Simulation summary

Experimentally, TiN (Fm-3m) has a plasma energy of 7 eV. With GGA-PBE, we obtain for titanium mononitride a N(E) within ~0.2 eV of EF of 0.408 states/eV per atom, a Fermi-surface average of vF of 7.231 10⁵ m/s, an isotropically averaged Drude plasma energy of 7.878 eV and a ⟨ρλ⟩ (orientational average) of 5.957 10⁻¹⁶ Ω m².